First-principles data

xenon(II) chloride [I4/mmm] / SevenNet-0+D3(BJ) (machine-learned potential) (remark: doubtful: it relaxed to a cell whose proportions differ from the given one's by over 8%) / ΔE_f: 0.02 eV per atom